| crystal | system | functional | remark | E(-2/-3) − E_V, with E_V of amorphous Al2O3 [eV] |
|---|---|---|---|---|
| an O vacancy with 2 N in place of 2 O beside it near the interface of amorphous Al2O3 on amorphous SiO2 | 1.2 Å into the amorphous Al2O3 from interface 1 | HISS | one site in one model; one charge is only metastable; includes a wider rearrangement of the stack; an unsure charge correction; the same calculation in HSE06 missed its lab check | 8.22 |